Computed values

Formula & Space group & Case & Method & Remark & Result \\
\hline
α-Al2O3 & R-3c & Tc on Al's site, charge +2, spin 1, about C1 symmetry, nucleus: Tc with 6 O at 1.85 to 1.99 Å, part of the defect and with the most spin & r2SCAN on HSE06 geometries & not checked against measurements; the sign means little, as η is near 1 & C$_{Q}$(⁹⁹Tc) 37.6 MHz \\
polar orthorhombic (Pca21) ZrO$_{2}$ with Ga on 12.5% of the cation sites and compensating vacancies on 3.12% of the O sites & - & (111) film, equibiaxial strain +2%, one SQS realization, cell contents Zr$_{28}$Ga$_{4}$O$_{62}$ & r2SCAN+rVV10 & the polar phase is strongly distorted & ⟨δ$_{polar}$⟩ of the anions from fluorite sites 0.139 angstrom \\
densified SiO$_{2}$ glass & - & reaction Si-O + NH3 → Si-NH2 + H-O of one molecule with one Si-O bond, with the molecule sitting beside a single 1.63 Å bond picked because its product lies low, unreacted, with 4 O on the attacked Si and 2 Si on the leaving O at 138° to the bond & r2SCAN+rVV10 & the glass is a bond-switching model; other bonds change too & QTAIM charge of the attacked Si center 3.25 e; Bader charge q(O) of the leaving atom -1.62 e; Bader charge of the nitrogen from the molecule -1.38 e; Bader charge q(H) of the transferred atom 0.47 e \\
amorphous ternary oxide containing gallium and zinc in a mole ratio of 5 to 1 & - & O atom (bonded to 2 Ga and 1 Zn at 1.83 to 1.91 Å) (the lower in coupling of 2 such), quenched, defect-free, sample ID 6 & r2SCAN & such values missed their lab check; a learned potential made the glass & ¹⁷O quadrupole coupling C_Q (eQV_zz/h) 4.89 MHz; EFG asymmetry parameter η 0.51 \\